Relaxed structures from a DFT study of these cases:
- an O vacancy with added N near the interface of monoclinic HfO2(001) on amorphous SiO2
- an O vacancy near the interface of monoclinic HfO2(001) on amorphous SiO2

They can include metastable forms and reference structures, such as a clean host or a free molecule. Learned potentials proposed many of the starting structures, and made any amorphous part.

A periodic cell (Hf50NO177Si39, charge +1, net moment 2 μB), relaxed in r2SCAN:
267
Lattice="11.4649 0 0 0.1224 11.5557 0 0 0 26.6217" pbc="T T T"
O 10.505 1.839 0.101
O 0.53 4.096 0.068
O 2.871 8.642 0.095
O 7.94 8.833 0.095
O 3.462 11.33 0.09
O 1.169 6.76 0.212
O 6.122 4.261 0.324
O 2.789 2.299 0.516
O 9.636 5.306 0.519
O 0.587 9.334 0.487
O 7.455 0.227 0.637
Hf 5.679 11.41 0.677
N 5.373 6.904 0.795
Hf 10.027 9.03 0.962
Hf 3.217 6.72 1.079
Hf 0.785 2.228 1.225
Hf 7.762 4.493 1.245
Hf 9.132 0.782 1.397
Hf 4.73 3.182 1.397
Hf 2.413 10.108 1.545
Hf 0.066 5.555 1.595
Hf 6.927 8.037 1.723
O 1.199 0.311 1.773
O 8.296 2.678 1.784
O 3.595 4.861 1.773
O 5.841 9.683 1.852
O 10.626 7.354 2.008
O 5.469 1.43 2.361
O 10.134 10.678 2.396
O 7.761 6.161 2.465
O 0.898 3.771 2.554
O 3.272 8.337 2.564
O 10.815 1.734 2.736
O 8.62 8.666 2.728
O 6.298 4.004 2.823
O 1.707 6.269 2.757
O 3.872 10.941 2.774
O 3.545 2.835 3.238
O 10.317 5.103 3.233
O 8.151 0.554 3.283
O 1.247 9.727 3.261
O 5.847 7.535 3.414
Hf 7.145 2.281 3.694
Hf 2.615 4.584 3.721
Hf 9.502 6.958 3.739
Hf 4.83 9.332 3.747
Hf 0.34 11.551 3.661
Hf 3.978 1.035 4.041
Hf 1.767 7.933 4.148
Hf 8.676 10.312 4.116
Hf 10.86 3.325 4.174
Hf 6.315 5.661 4.181
O 1.942 0.768 4.408
O 6.657 9.991 4.438
O 8.854 3.028 4.5
O 4.319 5.365 4.474
O 11.238 7.528 4.569
O 5.873 1.3 5.031
O 10.555 10.544 5.047
O 1.313 3.615 5.107
O 8.22 5.918 5.114
O 3.649 8.238 5.15
O 11.153 1.46 5.336
O 4.381 10.709 5.342
O 6.602 3.773 5.386
O 2.059 6.064 5.394
O 8.96 8.374 5.37
O 3.6 2.027 5.906
O 1.363 8.964 5.915
O 8.278 11.288 5.923
O 10.498 4.372 5.958
O 5.951 6.6 6.027
Hf 1.597 1.718 6.301
Hf 6.277 10.942 6.305
Hf 8.48 4.04 6.361
Hf 3.924 6.339 6.382
Hf 10.851 8.605 6.361
Hf 9.909 0.404 6.726
Hf 5.322 2.734 6.728
Hf 0.774 5.048 6.802
Hf 7.7 7.332 6.8
Hf 3.112 9.639 6.756
O 2.144 11.429 7.041
O 8.972 2.221 7.129
O 4.375 4.522 7.137
O 6.72 9.111 7.096
O 11.323 6.844 7.236
O 10.884 10.257 7.645
O 6.211 1.025 7.654
O 1.656 3.333 7.712
O 8.576 5.635 7.767
O 4.007 7.936 7.761
O 0.102 1.27 7.948
O 4.782 10.5 7.93
O 7.018 3.606 7.997
O 2.445 5.899 8.034
O 9.352 8.176 8.03
O 8.827 0.064 8.518
O 4.283 2.418 8.541
O 2.007 9.28 8.504
O 11.157 4.692 8.621
O 6.665 7.016 8.674
Hf 7.914 1.857 8.917
Hf 1.091 11.097 8.889
Hf 3.325 4.195 8.987
Hf 5.667 8.791 8.953
Hf 10.231 6.5 9.083
Hf 4.703 0.582 9.295
Hf 0.163 2.878 9.384
Hf 9.381 9.812 9.37
Hf 7.101 5.19 9.45
Hf 2.496 7.539 9.467
O 2.708 0.237 9.668
O 7.391 9.518 9.725
O 9.638 2.422 9.868
O 5.095 4.874 9.863
O 0.531 7.082 9.924
O 11.264 10.113 10.205
O 6.593 0.826 10.253
O 2.029 3.162 10.304
O 8.971 5.364 10.4
O 4.436 7.719 10.391
O 0.461 0.977 10.545
O 7.336 3.278 10.54
O 5.136 10.219 10.514
O 2.833 5.591 10.639
O 9.69 7.909 10.722
O 4.318 1.602 11.074
O 2.116 8.826 11.107
O 8.969 10.943 11.135
O 11.256 3.849 11.262
Hf 2.312 1.196 11.54
O 6.717 6.097 11.515
Hf 9.217 3.607 11.604
Hf 4.709 5.901 11.645
Hf 7.06 10.447 11.611
Hf 0.116 8.237 11.717
Hf 6.131 2.179 11.805
Hf 10.753 11.524 11.839
Hf 3.86 9.452 11.91
Hf 1.556 4.579 12.045
Hf 8.41 7.014 12.389
O 7.526 8.745 12.37
O 3.028 11.128 12.352
O 5.007 3.839 12.492
O 1.465 6.865 12.575
O 10.999 9.82 12.71
O 9.641 1.646 12.796
O 7.215 0.653 12.881
O 2.54 2.875 12.851
O 4.012 7.693 13.005
O 0.705 0.651 13.139
O 7.608 3.058 13.055
O 9.353 4.925 13.095
O 5.461 10.493 13.09
O 10.483 7.059 13.168
O 3.285 5.379 13.28
O 4.776 1.577 13.612
Si 3.997 3.084 13.554
Si 2.716 6.873 13.601
Si 8.253 1.691 13.656
O 0.474 4.768 13.662
Si 10.587 5.575 13.945
Si 5.034 0.028 14.253
O 1.601 9.82 14.262
O 8.067 6.92 14.359
Si 0.842 11.291 14.466
O 10.791 11.04 15.039
O 3.884 3.51 15.061
O 2.293 7.4 15.074
O 3.932 11.001 15.09
O 8.209 1.663 15.277
O 6.144 0.234 15.394
O 10.404 5.395 15.543
Si 1.592 8.794 15.535
O 8.941 9.133 15.508
O 1.537 0.417 15.708
Si 8.217 7.683 15.758
O 11.5 8.642 15.921
Si 10.333 9.785 15.977
Si 6.894 1.379 16.24
Si 2.903 11.112 16.317
O 6.003 2.736 16.421
O 6.757 7.872 16.401
Si 4.611 3.583 16.49
O 2.414 9.596 16.695
O 4.792 5.16 16.774
O 9.034 6.934 16.973
Si 10.251 5.88 17.076
O 3.538 2.972 17.519
O 10.209 10.333 17.475
O 3.426 0.317 17.574
O 0.152 6.595 17.571
O 4.562 7.716 17.641
O 7.206 0.786 17.709
Si 6.07 8.33 17.773
Si 4.199 6.154 17.916
O 6.301 9.917 17.863
O 2.618 5.983 18.087
O 10.006 4.711 18.215
Si 3.08 1.692 18.373
O 1.502 1.705 18.683
Si 7.028 11.084 18.718
Si 1.213 6.374 18.761
Si 10.059 10.582 19.049
O 6.641 7.711 19.177
O 4.956 5.681 19.265
O 10.739 0.37 19.433
O 8.465 10.677 19.37
O 1.373 7.72 19.625
O 3.973 1.738 19.702
Si 10.713 4.391 19.673
O 0.661 5.186 19.71
Si 0.378 1.473 19.831
O 10.762 9.373 19.876
O 5.951 11.392 19.882
O 11.009 2.84 19.966
Si 6.131 6.451 20.051
O 7.375 5.471 20.314
O 1.823 10.144 20.443
Si 0.741 8.925 20.467
Si 4.819 0.795 20.692
O 9.801 4.874 20.925
O 1.176 1.02 21.194
O 5.832 1.73 21.525
Si 8.331 5.031 21.537
O 5.469 6.838 21.494
O 3.677 0.005 21.568
Si 2.193 11.258 21.575
O 5.199 4.208 22.007
O 0.545 8.492 22.026
O 7.743 3.621 22.144
Si 6.245 3.021 22.372
Si 5.036 5.719 22.579
O 8.313 6.213 22.679
O 1.703 10.628 23.015
O 3.566 5.882 23.175
Si 0.743 9.343 23.38
O 6.086 2.496 23.911
O 6.022 5.83 23.862
Si 7.407 6.617 23.971
O 10.774 9.803 23.956
O 7.114 8.178 24.245
O 10.14 0.706 24.323
O 11.268 2.989 24.418
O 1.74 4.704 24.41
O 8.277 10.431 24.494
O 3.561 1.439 24.6
Si 3.253 5.196 24.616
O 1.342 8.406 24.565
O 10.724 5.503 24.758
Si 9.809 10.773 24.79
Si 4.836 2.443 24.907
O 4.165 3.899 24.962
Si 0.349 4.364 25.07
Si 11.106 1.613 25.198
O 8.153 6.047 25.302
Si 7.272 9.426 25.277
O 1.138 1.065 25.669
O 5.939 10.201 25.712
O 3.475 6.201 25.815
Si 9.692 6.223 25.762
Si 2.769 1.099 25.973
O 10.164 7.726 26.004
Si 1.376 8.247 26.158
O 5.26 1.854 26.384
O 9.969 10.772 26.415

A periodic cell (Hf50NO177Si39, charge -1), relaxed in r2SCAN:
267
Lattice="11.4649 0 0 0.1224 11.5557 0 0 0 26.6217" pbc="T T T"
O 0.499 4.042 0.049
O 10.452 1.83 0.081
O 1.066 6.661 0.114
O 2.937 8.525 0.131
O 3.387 11.238 0.052
O 6.006 3.921 0.184
O 7.942 8.897 0.162
O 2.736 2.24 0.481
O 0.635 9.257 0.491
O 7.418 0.234 0.636
O 9.593 5.307 0.611
Hf 5.646 11.351 0.657
N 5.829 6.582 0.84
Hf 3.87 6.716 0.913
Hf 10.013 9.034 0.969
Hf 7.47 4.705 1.125
Hf 0.74 2.217 1.211
Hf 9.044 0.904 1.413
Hf 4.617 3.114 1.353
Hf 2.408 10.037 1.546
Hf 0.128 5.59 1.582
O 3.552 4.876 1.732
Hf 6.875 7.965 1.735
O 1.179 0.294 1.766
O 8.2 2.813 1.759
O 5.74 9.634 1.814
O 10.646 7.374 2.009
O 5.439 1.445 2.346
O 10.099 10.759 2.377
O 0.909 3.752 2.533
O 7.834 6.169 2.618
O 3.315 8.318 2.594
O 10.788 1.767 2.73
O 8.666 8.702 2.739
O 6.195 4.105 2.762
O 3.842 10.971 2.764
O 1.617 6.264 2.868
O 3.503 2.842 3.237
O 8.13 0.642 3.292
O 10.398 5.158 3.307
O 1.236 9.722 3.259
Hf 0.21 0.004 3.622
Hf 7.129 2.397 3.618
O 5.94 7.638 3.584
Hf 2.611 4.636 3.679
Hf 9.51 6.982 3.725
Hf 4.827 9.351 3.738
Hf 3.974 1.051 4.018
Hf 10.86 3.375 4.145
Hf 1.781 7.921 4.128
Hf 8.675 10.352 4.063
Hf 6.329 5.72 4.178
O 1.928 0.784 4.407
O 6.653 10.114 4.394
O 8.845 3.09 4.489
O 4.31 5.442 4.455
O 11.245 7.585 4.589
O 5.865 1.357 5.013
O 10.55 10.565 5.033
O 1.31 3.651 5.104
O 8.24 5.95 5.186
O 3.655 8.26 5.178
O 11.144 1.48 5.33
O 4.371 10.738 5.342
O 6.589 3.815 5.352
O 2.062 6.093 5.438
O 8.948 8.414 5.384
O 3.591 2.046 5.907
O 1.371 8.997 5.926
O 8.287 11.309 5.923
O 10.503 4.367 5.995
O 5.961 6.584 6.087
Hf 1.588 1.748 6.267
Hf 8.48 4.079 6.335
Hf 10.857 8.636 6.334
Hf 6.288 10.986 6.262
Hf 3.933 6.37 6.372
Hf 9.909 0.432 6.692
Hf 5.32 2.758 6.685
Hf 3.111 9.666 6.737
Hf 0.776 5.073 6.783
Hf 7.713 7.359 6.79
O 2.139 11.461 7.044
O 8.962 2.243 7.118
O 4.35 4.531 7.122
O 6.703 9.138 7.075
O 11.313 6.867 7.242
O 6.217 1.062 7.641
O 10.884 10.297 7.643
O 1.656 3.363 7.715
O 8.586 5.66 7.804
O 4.006 7.969 7.777
O 0.099 1.306 7.947
O 4.785 10.538 7.927
O 7.013 3.646 7.979
O 9.354 8.208 8.043
O 2.452 5.93 8.052
O 8.83 0.097 8.52
O 4.29 2.44 8.536
O 2.01 9.311 8.514
O 11.168 4.724 8.645
O 6.677 7.054 8.701
Hf 7.913 1.887 8.883
Hf 5.669 8.822 8.926
Hf 1.09 11.126 8.867
Hf 3.325 4.213 8.963
Hf 10.237 6.526 9.07
Hf 4.71 0.607 9.268
Hf 9.387 9.851 9.343
Hf 0.168 2.903 9.365
Hf 7.111 5.218 9.428
Hf 2.5 7.565 9.447
O 2.712 0.258 9.668
O 7.399 9.55 9.714
O 9.639 2.456 9.862
O 5.1 4.907 9.851
O 0.535 7.118 9.925
O 6.596 0.843 10.24
O 11.264 10.132 10.204
O 2.031 3.176 10.305
O 8.967 5.396 10.43
O 4.432 7.741 10.398
O 0.464 0.997 10.545
O 7.334 3.302 10.527
O 5.14 10.235 10.507
O 2.832 5.601 10.64
O 9.695 7.921 10.742
O 4.324 1.617 11.072
O 2.113 8.852 11.116
O 8.972 10.96 11.137
O 11.26 3.868 11.271
Hf 2.322 1.208 11.521
O 6.717 6.119 11.534
Hf 9.221 3.634 11.586
Hf 4.714 5.926 11.62
Hf 7.065 10.456 11.591
Hf 0.122 8.256 11.711
Hf 6.138 2.195 11.779
Hf 10.757 11.535 11.826
Hf 3.859 9.468 11.895
Hf 1.564 4.589 12.029
Hf 8.427 7.026 12.368
O 7.535 8.755 12.367
O 3.036 11.149 12.364
O 5.013 3.847 12.483
O 1.471 6.882 12.57
O 11.006 9.84 12.717
O 9.645 1.651 12.797
O 2.543 2.884 12.848
O 7.21 0.666 12.873
O 7.611 3.072 13.044
O 4.011 7.726 13.016
O 0.697 0.656 13.15
O 9.367 4.923 13.11
O 5.468 10.494 13.083
O 10.498 7.065 13.181
O 3.3 5.397 13.272
Si 4.004 3.091 13.536
O 4.78 1.584 13.614
Si 8.251 1.702 13.637
Si 2.722 6.886 13.59
O 0.499 4.784 13.67
Si 10.604 5.577 13.948
Si 5.034 0.032 14.234
O 1.597 9.813 14.267
O 8.101 6.935 14.365
Si 0.833 11.283 14.461
O 3.894 3.517 15.048
O 2.294 7.39 15.075
O 3.936 11.004 15.082
O 10.792 11.03 15.067
O 8.202 1.669 15.264
O 6.141 0.225 15.387
Si 1.596 8.783 15.534
O 10.42 5.375 15.554
O 8.938 9.142 15.575
O 1.533 0.404 15.71
Si 8.243 7.668 15.773
O 11.507 8.63 15.939
Si 10.347 9.781 16.011
Si 6.894 1.368 16.226
Si 2.905 11.102 16.304
O 5.996 2.719 16.433
O 6.78 7.807 16.431
Si 4.605 3.569 16.481
O 2.427 9.583 16.689
O 4.786 5.143 16.783
O 9.076 6.928 16.988
Si 10.284 5.863 17.086
O 3.522 2.953 17.5
O 10.265 10.326 17.516
O 3.426 0.299 17.569
O 0.202 6.557 17.567
O 7.221 0.764 17.691
O 4.587 7.692 17.68
Si 6.103 8.292 17.798
Si 4.228 6.126 17.948
O 6.35 9.879 17.858
O 2.652 5.957 18.164
O 10.026 4.717 18.253
Si 3.086 1.674 18.368
O 1.512 1.688 18.701
Si 7.049 11.066 18.706
Si 1.232 6.373 18.79
Si 10.084 10.582 19.086
O 6.672 7.686 19.208
O 5.024 5.633 19.265
O 8.483 10.678 19.376
O 10.746 0.38 19.474
O 1.38 7.745 19.61
O 3.997 1.728 19.683
Si 10.72 4.4 19.721
O 0.656 5.217 19.763
Si 0.4 1.472 19.865
O 10.776 9.382 19.934
O 5.95 11.362 19.851
O 11.046 2.849 19.989
Si 6.166 6.422 20.085
O 7.414 5.459 20.375
Si 0.768 8.929 20.501
O 1.839 10.156 20.451
Si 4.842 0.781 20.675
O 9.807 4.847 20.984
O 1.205 1.02 21.22
O 5.88 1.707 21.478
O 5.463 6.81 21.503
O 3.704 0.001 21.558
Si 8.34 4.996 21.62
Si 2.22 11.252 21.602
O 5.225 4.176 21.97
O 0.619 8.467 22.048
O 7.75 3.571 22.189
Si 6.241 2.981 22.383
Si 5.017 5.673 22.572
O 8.293 6.146 22.78
O 1.752 10.604 23.029
O 3.517 5.798 23.086
Si 0.797 9.312 23.423
O 6.002 2.424 23.891
O 5.967 5.779 23.876
O 10.812 9.787 23.926
Si 7.363 6.533 24.077
O 10.102 0.673 24.296
O 7.116 8.097 24.335
O 11.247 2.954 24.398
O 1.636 4.749 24.357
O 3.446 1.362 24.535
Si 3.175 5.148 24.547
O 8.299 10.342 24.477
O 1.402 8.393 24.6
O 10.611 5.441 24.786
Si 9.824 10.724 24.782
Si 4.729 2.357 24.871
O 4.036 3.808 24.859
Si 0.284 4.343 25.074
Si 11.059 1.581 25.189
Si 7.291 9.385 25.327
O 8.078 5.902 25.398
O 1.076 1.005 25.657
O 3.492 6.176 25.696
O 5.943 10.182 25.677
Si 9.637 6.174 25.845
Si 2.711 1.019 25.95
O 10.037 7.707 26
Si 1.442 8.132 26.201
O 5.098 1.685 26.32
O 10.01 10.739 26.387

A periodic cell (Hf50NO177Si39, charge +3), relaxed in r2SCAN:
267
Lattice="11.4649 0 0 0.1224 11.5557 0 0 0 26.6217" pbc="T T T"
O 7.926 8.8 0.04
O 10.549 1.842 0.098
O 0.542 4.115 0.098
O 2.921 8.691 0.119
O 3.528 11.406 0.122
O 1.258 6.773 0.24
O 9.673 5.353 0.377
O 0.618 9.323 0.504
O 7.469 0.212 0.645
O 2.811 2.337 0.585
O 6.056 5.299 0.637
Hf 5.705 11.4 0.654
N 5.622 6.427 0.849
Hf 10.06 9.024 0.947
Hf 3.271 6.76 1.133
Hf 0.779 2.24 1.259
Hf 9.169 0.741 1.375
Hf 4.614 3.142 1.562
Hf 0.119 5.588 1.564
Hf 2.415 10.133 1.561
Hf 8.352 4.554 1.666
Hf 6.931 8.076 1.693
O 1.206 0.326 1.776
O 8.328 2.622 1.752
O 3.574 4.876 1.809
O 5.788 9.675 1.799
O 10.592 7.316 2.024
O 5.415 1.396 2.432
O 10.142 10.656 2.398
O 0.825 3.821 2.602
O 7.754 6.252 2.563
O 3.245 8.334 2.566
O 10.807 1.713 2.727
O 6.348 3.992 2.688
O 8.592 8.678 2.707
O 1.688 6.27 2.771
O 3.842 10.908 2.828
O 9.992 4.911 2.928
O 8.139 0.538 3.268
O 3.475 2.807 3.254
O 5.712 7.466 3.263
O 1.226 9.719 3.256
Hf 7.095 2.226 3.686
Hf 0.322 11.53 3.676
Hf 2.555 4.598 3.78
Hf 9.443 7.004 3.779
Hf 4.806 9.308 3.759
Hf 3.947 0.984 4.109
Hf 8.653 10.319 4.131
Hf 10.827 3.261 4.208
Hf 6.267 5.655 4.196
Hf 1.738 7.94 4.169
O 1.91 0.748 4.431
O 6.636 9.936 4.423
O 8.804 3.015 4.467
O 4.293 5.312 4.481
O 11.219 7.441 4.574
O 5.857 1.285 5.053
O 1.282 3.596 5.125
O 8.195 5.916 5.111
O 3.621 8.233 5.147
O 10.538 10.542 5.052
O 11.114 1.474 5.327
O 6.563 3.776 5.34
O 8.946 8.373 5.346
O 2.045 6.049 5.393
O 4.372 10.7 5.357
O 3.573 2.019 5.918
O 10.455 4.438 5.862
O 1.33 8.954 5.91
O 8.25 11.281 5.912
O 5.916 6.638 5.97
Hf 1.572 1.704 6.336
Hf 6.256 10.923 6.334
Hf 8.44 4.035 6.358
Hf 3.894 6.327 6.408
Hf 10.829 8.589 6.386
Hf 9.879 0.392 6.755
Hf 5.304 2.728 6.754
Hf 0.739 5.039 6.83
Hf 7.671 7.322 6.828
Hf 3.088 9.625 6.787
O 2.126 11.414 7.045
O 8.962 2.228 7.114
O 4.374 4.526 7.145
O 6.709 9.104 7.101
O 11.317 6.844 7.252
O 10.857 10.235 7.649
O 6.184 1.004 7.659
O 1.627 3.318 7.716
O 8.544 5.616 7.755
O 3.983 7.917 7.762
O 0.076 1.249 7.942
O 4.757 10.478 7.938
O 6.987 3.588 7.976
O 2.416 5.878 8.03
O 9.322 8.158 8.014
O 8.799 0.055 8.509
O 4.259 2.409 8.536
O 1.977 9.261 8.504
O 11.105 4.665 8.586
O 6.628 6.996 8.649
Hf 7.891 1.851 8.929
Hf 1.07 11.084 8.912
Hf 3.307 4.187 9.009
Hf 5.642 8.782 8.978
Hf 10.206 6.491 9.102
Hf 4.676 0.573 9.317
Hf 0.136 2.866 9.404
Hf 9.358 9.793 9.396
Hf 7.072 5.178 9.471
Hf 2.473 7.524 9.499
O 2.682 0.232 9.667
O 7.367 9.506 9.725
O 9.614 2.408 9.863
O 5.072 4.856 9.87
O 0.511 7.043 9.941
O 11.248 10.107 10.211
O 6.574 0.825 10.256
O 2.009 3.161 10.305
O 8.953 5.353 10.387
O 4.422 7.715 10.389
O 0.437 0.973 10.547
O 7.315 3.272 10.534
O 5.115 10.217 10.523
O 2.82 5.592 10.646
O 9.672 7.916 10.697
O 4.294 1.603 11.069
O 2.101 8.809 11.11
O 8.952 10.936 11.13
O 11.233 3.846 11.249
O 6.698 6.084 11.495
Hf 2.287 1.194 11.559
Hf 9.195 3.595 11.615
Hf 7.039 10.45 11.626
Hf 4.689 5.886 11.671
Hf 0.097 8.226 11.734
Hf 6.108 2.173 11.821
Hf 3.851 9.445 11.932
Hf 10.734 11.517 11.86
Hf 1.535 4.577 12.064
O 3.01 11.119 12.338
Hf 8.377 7.008 12.408
O 7.496 8.74 12.359
O 4.987 3.839 12.502
O 1.448 6.86 12.6
O 10.973 9.806 12.712
O 9.623 1.648 12.792
O 7.204 0.65 12.883
O 2.523 2.873 12.854
O 4.008 7.662 12.993
O 0.695 0.646 13.138
O 7.59 3.052 13.051
O 9.322 4.923 13.087
O 10.451 7.051 13.146
O 5.443 10.496 13.097
O 3.259 5.364 13.295
O 4.764 1.575 13.602
Si 3.977 3.081 13.572
Si 2.707 6.866 13.62
Si 8.239 1.689 13.667
O 0.434 4.752 13.653
Si 10.557 5.574 13.942
Si 5.026 0.032 14.271
O 1.605 9.833 14.26
O 8.021 6.912 14.351
Si 0.843 11.301 14.483
O 10.79 11.036 15.039
O 3.859 3.485 15.081
O 2.314 7.418 15.084
O 3.921 11.01 15.099
O 8.205 1.669 15.282
O 6.14 0.253 15.399
O 10.385 5.426 15.532
Si 1.6 8.81 15.541
O 8.952 9.107 15.471
O 1.536 0.441 15.712
Si 8.179 7.689 15.751
O 11.507 8.631 15.896
Si 10.333 9.766 15.965
Si 6.888 1.397 16.254
Si 2.9 11.139 16.335
O 6.006 2.76 16.417
O 6.72 7.947 16.361
Si 4.612 3.603 16.499
O 4.774 5.192 16.737
O 2.399 9.624 16.706
O 8.954 6.905 16.965
Si 10.2 5.884 17.072
O 10.197 10.285 17.47
O 3.439 0.35 17.578
O 3.564 3.008 17.56
O 11.527 6.642 17.6
O 4.526 7.749 17.599
O 7.199 0.8 17.719
Si 6.033 8.362 17.749
Si 4.143 6.189 17.86
O 6.266 9.945 17.894
O 2.556 6.027 17.986
O 9.992 4.668 18.161
Si 3.102 1.718 18.397
O 1.522 1.724 18.698
Si 1.175 6.376 18.732
Si 7.029 11.1 18.735
Si 10.062 10.564 19.041
O 6.611 7.694 19.127
O 4.853 5.711 19.236
O 10.764 0.347 19.395
O 8.47 10.678 19.366
Si 10.708 4.36 19.613
O 0.661 5.144 19.649
O 1.361 7.687 19.646
O 3.993 1.752 19.73
Si 0.379 1.462 19.818
O 10.76 9.364 19.89
O 5.987 11.43 19.926
O 10.989 2.816 19.956
Si 6.079 6.435 19.983
O 7.297 5.408 20.207
Si 0.738 8.907 20.47
O 1.829 10.119 20.452
Si 4.827 0.805 20.726
O 9.775 4.88 20.836
O 1.164 1.002 21.191
Si 8.3 5.045 21.415
O 5.463 6.831 21.451
O 3.674 0.001 21.579
O 5.8 1.723 21.632
Si 2.194 11.25 21.563
O 0.549 8.483 22.041
O 7.735 3.664 22.113
O 5.173 4.209 22.058
Si 6.257 3.047 22.395
O 8.29 6.302 22.481
Si 5.053 5.744 22.564
O 1.714 10.633 23.024
O 3.612 5.925 23.237
Si 0.771 9.342 23.377
O 6.078 5.895 23.822
Si 7.458 6.704 23.807
O 6.175 2.601 23.979
O 10.808 9.791 23.992
O 7.137 8.255 24.14
O 10.215 0.717 24.33
O 11.335 3.029 24.427
O 8.313 10.49 24.501
O 1.917 4.649 24.571
O 1.391 8.412 24.573
O 3.699 1.587 24.722
Si 3.383 5.288 24.704
O 10.905 5.576 24.72
Si 9.854 10.791 24.786
Si 4.971 2.59 25.018
Si 0.453 4.384 25.083
O 8.285 6.14 25.083
Si 11.166 1.644 25.191
O 4.37 4.073 25.178
Si 7.293 9.455 25.214
Si 9.776 6.285 25.618
O 1.206 1.121 25.678
O 5.963 10.232 25.681
O 3.592 6.367 25.853
Si 2.819 1.171 26.008
O 10.247 7.761 25.989
Si 1.441 8.269 26.157
O 9.987 10.776 26.425
O 5.428 2.099 26.529
